DFT results

We ran r²SCAN on Sr2Ga3 in Fdd2 and found that its electric field gradient V_zz at Sr is 2.63 ×10²¹ V/m², its η of the EFG at Sr is 0.53, its Sr quadrupolar coupling magnitude is 19.4 MHz and its highest NQR transition frequency for Sr is 3.15 MHz.
We ran r2SCAN+rVV10 on NiVTe in P-3m1 and found that its density of states at the Fermi energy including spin-orbit interaction is 0.74 per eV per atom.
When BaNiPaSe4 in P21/m is calculated with r2SCAN+rVV10, the nearest-neighbour bond length d(Ni–Se) is 2.27 Å, the nearest-neighbour bond length d(Pa–Se) is 2.80 Å and the nearest-neighbour bond length d(Ba–Se) is 3.16 Å.
We ran r2SCAN+rVV10 on Bi2MnSe4 in C2/m and found that its E_hull is 48 meV atom⁻¹, its energy of cohesion is 3.30 eV/atom, its density ρ is 7.00 g/cm³ and its energy of formation including the spin-orbit interaction is -0.455 eV/atom.